{"compound": "a free-standing (011) film of 6 cation layers cut from polar orthorhombic (Pca21) HfO2", "system": "polar axis c, bare", "method": "r2SCAN+rVV10", "remark": "not checked against measurements; it may have no barrier to the lower form; only metastable; the k-mesh can miss a band edge", "electron affinity of the P+ face measured from the bulk EC [eV]": 1.01, "depth of the bulk conduction band minimum below the vacuum level of the negative polar face [eV]": 2.32}
{"compound": "adsorbed CH2CCH2 on Pt(111)", "method": "detailed balance with unit sticking on r2SCAN+rVV10//rev-vdW-DF2", "remark": "the same calculation in rev-vdW-DF2 missed its lab check on binding energies", "log10(kd/s⁻¹) for desorption at 200 °C": -11.6, "log10(kd/s⁻¹) for desorption at 300 °C": -6.5, "log10(kd/s⁻¹) for desorption at 400 °C": -2.9}
{"compound": "MgO", "space_group": "Fm-3m", "system": "interstitial O, charge -2, atom: Mg with 7 O at 1.83 to 2.43 Å, 1.8 Å from the defect", "method": "r2SCAN", "QTAIM atomic charge of Mg in the ground state [e]": 1.66, "change in Mg Bader charge relative to the perfect crystal [e]": -0.01}
{"compound": "dried amorphous SiO2, with strained, exposed Si and 1.4 free OH per nm²", "system": "reaction HfCp(NMe2)3 → Hf(C5H5)(NMe2)2* + NMe2* (opening one of the surface's Si-O bonds; HfCp(NMe2)3 = (cyclopentadienyl)tris(dimethylamido)hafnium), 1.45 nm² cell, gas at 10 Pa", "method": "transition-state theory on ωB97M-V//r2SCAN+rVV10", "remark": "r2SCAN+rVV10 missed its lab check on sticking probabilities; a lower path may exist; an unconfirmed saddle; one patch of a glass that a learned potential made; the adsorbed molecule has a nearly broken bond; the slab has a lower form; with estimated vibrations", "activation energy of the reaction from the adsorbed state, from the local Arrhenius slope at 250 °C [eV]": 1.29, "log k (base 10, k in s⁻¹) for the surface reaction from the adsorbed state at 250 °C": 4.3}
{"compound": "180° domain wall on the (10-10) plane in wurtzite Zn0.833Ca0.167O", "system": "zigzag-type IDB*, one random solid-solution snapshot, N = 216 sites", "method": "r2SCAN on r2SCAN+rVV10 geometries", "remark": "not checked against measurements; the path didn't fully converge", "average domain wall migration barrier per unit area for a one-step advance of a flat wall [mJ/m²]": 204}
{"compound": "the gas-phase ligand exchange MoOCl4 + SiH3N(CH3)2 → MoO(N(CH3)2)Cl3 + SiH3Cl", "method": "transition-state theory with Eckart tunneling on r2SCAN-D4//ωB97X-D3(BJ)", "remark": "not checked against measurements", "log10 of the high-pressure-limit rate constant (cm³ molecule⁻¹ s⁻¹) at 100 °C": -20.2, "log10 of the high-pressure-limit rate constant (cm³ molecule⁻¹ s⁻¹) at 200 °C": -19.4, "log10 of the high-pressure-limit rate constant (cm³ molecule⁻¹ s⁻¹) at 300 °C": -18.9, "log10 of the high-pressure-limit rate constant (cm³ molecule⁻¹ s⁻¹) at 400 °C": -18.4}
{"compound": "oxidative attack by aqueous peroxyacetic acid on the Ge–H bond of the Ge model cluster Ge(GeH3)2F-H", "system": "stepwise oxidation mechanism, 3 additional explicit waters, etchant concentration 1 mol/L", "method": "LC-ωPBE-D3(BJ)/SMD//B3LYP-D4", "remark": "this method missed its lab check; no saddle was found, so a constrained structure stands in for it", "Gibbs free energy of the first transition state (Ge-O bond formation) relative to the separated reactants at 25 °C [kJ mol⁻¹]": 29.3}
{"compound": "reaction IrH(PF3)4(g) + 6 H2(g) + 11/3 NH3(g) → Ir(s) + 11/6 N2(g) + 4 PH3(g) + 12 HF(g)", "method": "rev-vdW-DF2", "remark": "this method missed its lab check, putting depositions too far uphill", "electronic energy of reaction [eV]": 10.69, "Gibbs free energy change at 200 °C for gaseous reactants and products each at 1 bar [eV]": 4.70, "Gibbs free energy change at 300 °C for gaseous reactants and products each at 1 bar [eV]": 3.53, "Gibbs free energy change at 400 °C for gaseous reactants and products each at 1 bar [eV]": 2.37}
{"compound": "pseudomorphic Ir on Re(0001)", "method": "r2SCAN+rVV10", "remark": "this method missed its lab check on wetting", "wetting energy per atom for monolayer 1 (relative to unstrained bulk metal, negative if wetting is favorable) [eV]": -0.60, "layer 2 addition energy per atom, relative to the equilibrium bulk metal [eV]": 0.27, "layer 3 addition energy per atom, relative to the equilibrium bulk metal [eV]": -0.02, "change in surface free energy from the first ML at 0 K, with the metal chemical potential set to the bulk metal [J m-2]": -1.47, "mean adatom binding energy in the first ML, gas-phase atom reference (positive = bound) [eV]": 8.18, "ΔE_bury per atom (first ML beneath one substrate layer) [eV]": 0.39}
{"compound": "reaction Ti(N(CH3)2)(Cp)* → Ti(Cp)* + N(CH3)2* on Si-terminated TiSi(210) (axes b < c < a)", "method": "rev-vdW-DF2", "Ti–N distance in the transition state, breaking bond [Å]": 3.36, "transition-state imaginary-mode wavenumber with immobile slab atoms, sign dropped [cm^-1]": 78, "net atomic Bader charges summed over the adsorbate in the transition state [e]": 0.16, "ΔE_ZPE‡ for the forward reaction [eV]": -0.05}
{"compound": "solid Mo(C4H6)3 (C4H6 has SMILES C=CC=C)", "system": "disordered molecular crystal modeled as ordered, space group P63/m, 2 formula units in the primitive cell", "method": "PBE0-D4//rev-vdW-DF2", "remark": "the same calculation in rev-vdW-DF2 missed its lab check on differences between like compounds", "static-lattice sublimation energy [kJ mol⁻¹]": 80.9, "subl. enthalpy (298 K) [kJ mol⁻¹]": 76.1, "D4 dispersion correction to the static sublimation energy [kJ mol⁻¹]": 93.0}
{"compound": "cubic NiSi2", "space_group": "Fm-3m, cubic", "system": "random distribution of nickel vacancies, defect-to-lattice-site ratio 2.9:100, corresponding to 9% of the nickel positions", "method": "PBEsol", "density of states at the Fermi level [states/(eV atom)]": 0.32}
{"compound": "RuO3(ads) on RuAl(100) with Al termination", "method": "RPBE//rev-vdW-DF2", "remark": "the same calculation in rev-vdW-DF2 missed its lab check on binding energies", "harmonic ΔG_ads at 200 °C, 10 Pa [eV]": -3.85, "harmonic ΔG_ads at 300 °C, 10 Pa [eV]": -3.56, "harmonic ΔG_ads at 400 °C, 10 Pa [eV]": -3.27}
{"compound": "an isolated pair of neutral V and Br atoms", "system": "lowest electronic state found, the interaction energy over the bare nuclei's repulsion", "method": "scalar-relativistic r2SCAN", "remark": "not checked against measurements; r2SCAN's free V atom has a configuration that isn't the lowest in CCSD(T)", "Coulomb screening factor for atoms 0.9 Å apart": 0.0144, "Coulomb screening factor for atoms 1 Å apart": 0.0101, "Coulomb screening factor for atoms 1.1 Å apart": 0.00711, "Coulomb screening factor for atoms 1.2 Å apart": 0.00505, "Coulomb screening factor for atoms 1.3 Å apart": 0.00349, "Coulomb screening factor for atoms 1.4 Å apart": 0.00234}
{"compound": "aqueous conversion of [In(C2H3N3)(H2O)5]³⁺ (octahedral, singlet, ligand bound by 1 ring N, protonated at ring N) to [In(C2H3N3)(H2O)6]³⁺ (pentagonal bipyramidal, singlet, ligand bound by 1 ring N, protonated at ring N)", "system": "balanced by liquid water; ligand, in any protonation state: 1,2,3-triazole", "method": "PBE0-D3(BJ)/SMD//B3LYP-D4 with no outer waters", "remark": "not checked against measurements", "standard-state Gibbs free energy change (25 °C) [kJ mol⁻¹]": 23.1}
{"compound": "oxygen interstitial (O_i) in a-In-Ga-Zn-O with In:Ga:Zn = 1:4:1", "system": "at a site where it rests at charge 0 as a peroxide ion, with O bonded to Ga at 1.89 Å, In at 2.11 Å, and O bonded to Ga at 1.94 Å, Zn at 2.10 Å, Fermi level at the conduction band minimum, against ½O2", "method": "r2SCAN", "remark": "a learned potential made the glass; not checked against measurements, and a related check on crystals missed; one site in one model", "defect formation energy, q = 0 [eV]": 0.94, "defect formation energy, q = -2 [eV]": -1.39}
{"compound": "HF(ads) on F-precovered Mo(321) with an F areal density of 7.2 × 10^14 cm⁻²", "system": "supercell area of 1.11 nm²", "method": "r2SCAN+rVV10//rev-vdW-DF2", "remark": "the same calculation in rev-vdW-DF2 missed its lab check on clean surfaces; an adsorbed state may be short-lived", "energy of adsorption (negative = exothermic) [eV]": -0.51, "adsorption energy penalty vs. the clean surface (positive = weaker binding) [eV]": 0.15}
{"compound": "monoclinic InGaZnO4", "space_group": "P2/m, monoclinic", "system": "vacancy–aluminum complex (V_Zn–Al_Zn), Ga and Zn ordered in rows, charge 0, spin 1/2, about C1 symmetry, nucleus: Ga with 4 O at 1.87 to 1.88 Å, 2.36 Å from the atom with the most spin", "method": "r2SCAN on HSE06 geometries", "remark": "this charge is never the stable one", "CQ(⁶⁹Ga) [MHz]": -10.1, "net spin within the atom's Voronoi cell [electrons]": -0.007}
{"compound": "clean Si(001)-2×1, with its top three layers of Ge", "system": "reaction SiH2Cl2(g) → SiHCl2* + H* (dissociative adsorption) at the two atoms of one dimer (bare Ge and bare Ge), 2.36 nm² cell", "method": "r2SCAN+rVV10", "remark": "not checked against measurements", "adsorption energy before reaction, E(adsorbed) − E(separated) [eV]": -0.43, "energy of the product relative to the separated reactants [eV]": -1.67}
{"compound": "AlN(0001), with NH2 on three in four of the top Al atoms and NH3 on the rest", "system": "surface Al atom (bonded to 3 N, and to F of the adsorbate; 1.9 Å below the adsorbate-free surface's top heavy atom) beside reacted XeF2 (split into Xe (with no bond to the surface), F (with no bond to the surface) and F (on Al)), coverage 1.00 per nm²", "method": "PBEsol ΔSCF on r2SCAN+rVV10 geometries", "remark": "its lab check passed, but had no case like this; the slab has an unscreened polarization field; the slab's own field lowers the top's lines by roughly 0.55 eV against the substrate's; its calibration, in a metal, may not carry over; other products may be lower", "EB(Al 2p3/2) (adsorbate-free surface E_vac = 0, calibrated to one experimental line) [eV]": 77.20}
{"compound": "amorphous In-Zn mixed oxide with a molar In-to-Zn ratio of 1:3", "system": "In atom (with a share of the trapped electrons; neighbours O at 2.13, 2.15, 2.27 and 2.35 Å; nearest metal Zn at 2.70 Å; 6.16 Å from the defect) at interstitial H (charge -1; as a hydroxyl; nearest metals Zn at 2.4 Å, In at 2.5 Å, Zn at 2.6 Å, In at 2.6 Å and Zn at 2.8 Å)", "method": "HSE06 ΔSCF on r2SCAN geometries", "remark": "not checked against measurements; a learned potential made the glass; metals trap two of the electrons, and in HSE06 such forms are almost never as stable as charge +1; includes a lasting rearrangement of the glass; without the cell's charged background, about 0.2 eV higher per unit of positive charge", "ΔBE(In 3d) relative to the In mean in the defect-free film [eV]": -0.42}
{"compound": "gaseous AsOBr3", "system": "name: tribromooxoarsenic", "method": "PBE0-D3(BJ)//ωB97X-D3(BJ)", "remark": "not checked against measurements", "VIE [eV]": 10.62, "adiabatic ionization energy (AIE) [eV]": 10.03, "electron affinity (vertical) [eV]": 2.10, "electron affinity (adiabatic) [eV]": 3.21, "vertical detachment energy of the anion [eV]": 3.97}
{"compound": "beta-Ga2O3", "system": "beryllium atom occupying a gallium lattice site (Be_Ga), Ga tetrahedral site, q = -1, defect density 1e20 cm⁻³, without phonon–carrier scattering", "method": "PBEsol (partly with r2SCAN force constants) + T-matrix and Boltzmann transport", "remark": "the same calculation in r2SCAN missed its lab check on dopants that give free carriers; the defect's scattering is probably a little low; the change in the bonds probably reaches beyond the atoms calculated; the longest shear waves are probably too slow", "mean phonon-defect scattering rate τ⁻¹ at a frequency of 1 THz [ns⁻¹]": 0.11}
{"compound": "La(Hf) substitutional point defect at the 180° domain wall with (010) wall plane in FE orthorhombic Pca2_1 HfO2", "system": "with the tetragonal pattern kept and the polar layers in register, at -1% biaxial strain across the polar axis, charge -1, defect at (0, 0, 0) of the non-polar parent's cell, one defect per 53 Å² of wall, wall moving with oxygen staying in its cation tetrahedron", "method": "HSE06 on r2SCAN+rVV10 geometries", "remark": "not checked against measurements", "Eb of the pristine domain wall (same wall area) [eV]": 0.193}